First-principles data

monoclinic ZrO2 (space group P21/c), Ca on Zr's site next to Ti on Zr's site, charge -1, spin 1/2, about C1 symmetry, nucleus: O with 3 Zr at 2.06 to 2.15 Å, 2.74 Å from the atom with the most spin
functional: r²SCAN on HSE06 geometries
remark: this charge is never the stable one; in a test radical the isotropic part was over 25% off the all-electron value
¹⁷O isotropic hyperfine coupling constant: -5.25 MHz
anisotropic ¹⁷O hyperfine coupling constant b (A∥ = a + 2b): -4.36 MHz

baddeleyite-type HfO2, defect pair of a substitutional nitrogen impurity at the oxygen site and a substitutional lanthanum impurity at the hafnium site, charge -1, spin 1/2, on the O site with 4 Hf at a mean 2.20 Å, about C1 symmetry, nucleus: O with 4 Hf at 2.11 to 2.32 Å, 2.58 Å from the atom with the most spin
functional: DD-PBE0 on HSE06 geometries
remark: this charge is never the stable one
¹⁷O isotropic hyperfine coupling constant: -14.8 MHz
anisotropic ¹⁷O hyperfine coupling constant b (A∥ = a + 2b): -5.74 MHz
oxygen-17 quadrupole coupling constant (QCC): -0.82 MHz
net spin within the atom's Voronoi cell: 0.033 electrons

alpha-Al2O3 (space group R-3c), C on Al's site next to F on O's site, charge +3, spin 1/2, about C1 symmetry, nucleus: O with 4 Al at 1.87 to 2.06 Å, 2.43 Å from the atom with the most spin
functional: DD-PBE0 on HSE06 geometries
¹⁷O isotropic hyperfine coupling constant: -25.0 MHz
anisotropic ¹⁷O hyperfine coupling constant b (A∥ = a + 2b): -24.8 MHz
net spin within the atom's Voronoi cell: 0.140 electrons

ZrHfO4 (space group No. 7), defect pair of a substitutional tungsten impurity at the hafnium site and a substitutional fluorine impurity at the oxygen site, polar orthorhombic phase, Hf and Zr in alternate (001) planes, charge 0, spin 3/2, on the O site with 2 Hf and 1 Zr at a mean 2.11 Å, about C1 symmetry, nucleus: O with 1 Hf at 2.04 Å and 2 Zr at 2.04 to 2.15 Å, 2.8 Å from the atom with the most spin
functional: PBEsol on HSE06 geometries
¹⁷O isotropic hyperfine coupling constant: -9.46 MHz
anisotropic ¹⁷O hyperfine coupling constant b (A∥ = a + 2b): -0.99 MHz
oxygen-17 quadrupole coupling constant (QCC): -1.05 MHz
net spin within the atom's Voronoi cell: 0.042 electrons